trigonal N6TiW5 in P-31m
functional: rev-vdW-DF2
density of states within about 0.4 eV of the Fermi level: 0.440 states/eV per atom

tetragonal Au2O4PbPd in I-4m2
functional: LDA
density of states within about 0.2 eV of the Fermi level: 0.362 states/eV per atom

NaLiTaNbO6 in R3, +1.2% uniaxial strain along [0001]
functional: PBE
energy relative to the unstrained cell: 0.010 meV/atom
uniaxial stress, positive in tension: 0.367 GPa

Nb6AlBi in Pm-3
functional: PET-OMAD-S (machine-learned potential)
volume: 18 Å³ per atom

rhombohedral Cd2ClI3 in R-3m
functional: vdW-DF-cx
energy of formation: -1.1 eV per atom

SrLaGaO4 in I4mm, +2% uniaxial strain along [110]
functional: PBEsol
remark: doubtful
hole mass (harmonic mean over directions): 2.303 m_e

rhombohedral Ba2LaO6Ta in R-3, biaxially strained by +3% in the (0001) plane
functional: r2SCAN
mean electron mass: 0.75 electron masses

1T-ZrSe2 in P-3m1
functional: r2SCAN+rVV10
remark: doubtful: it includes the strain energy of another functional's geometry
energy of formation: -1.6 eV per atom

Li2MgI4 in P-42m
functional: PET-OMAD-S (machine-learned potential)
volume: 35 Å³ per atom

rhombohedral AlInO3 in R32
functional: MACE-MPA-0+D3(BJ) (machine-learned potential)
energy of formation: -2.4 eV per atom

orthorhombic C2GeO6 in C222
functional: PBE
volume: 11 Å³ per atom

tetragonal Cd2MgMn3Te6 in P4/mmm, under 1 GPa pressure
functional: LDA
density of states within about 0.4 eV of the Fermi level: 0.434 states/eV per atom
spin polarisation near the Fermi level: -16.20 %
largest spin moment on one atom: 4.425 μB